Calculated properties

Compound; Symmetry; Theory; Formation energy [eV/atom]
HoMnO3; P63cm; RPBE; -2.55
Ba2 Cu3 Na1 S5; C2/m; HSEsol; -1.22